At the GW (G0W0 from PBE) level, cubic BeS in F-43m (using the BeSe cell parameters) shows a calculated minimum vertical band gap of 5.811 eV.